Task: estimate the r2SCAN+rVV10 with HSE06 band edges result for a Cs antisite on the Ag site (CsAg) in orthorhombic CsAgCl$_{2}$ (under the most favorable growth conditions for the defect).
Answer: formation energy with Fermi level in mid gap 1.45 eV

Task: estimate the r2SCAN with HSE06 band edges result for Mg on the Ga site (MgGa) in InGa$_{3}$N$_{4}$ (space group Cm, No. 8) (2a site (0.75, 0, 0.09), in equilibrium with the host's decomposition products).
Answer: formation energy with Fermi level in mid gap 0.59 eV